| compound | symmetry | method | maximum spin magnetic moment on a single atom [Bohr magnetons] |
|---|---|---|---|
| EuLaB12 | P4/mmm, #123 | PBE+U | 6.690 |